{"compound": "CoRhSb2", "space_group": "No. 51", "method": "r2SCAN + spin-orbit coupling", "magnetocrystalline anisotropy constant [MJ/m³]": 0.33, "magnetocrystalline anisotropy energy [meV per magnetic atom]": 0.15}